Calculated properties

non-crystalline Ta$_3$N$_5$, reaction Ta-N + H2 → Ta-H + H-N of one molecule with one Ta-N bond, product, from one representative scissile bond (2.18 Å) with the attacked Ta centre bound to 6 N and the leaving-group N bound to 3 Ta at 92° and 95° to the scissile bond
functional: r2SCAN+rVV10
remark: a learned potential made the glass; other bonds change too; the attacked bond doesn't fully break
Bader atomic charge Q of the attacked tantalum centre: 2.52 e
atoms-in-molecules (AIM) net charge of the leaving nitrogen: -1.50 e
partial charge (Bader) on the attacking H of the molecule: -0.52 e
Bader charge q(H) of the transferred atom: 0.42 e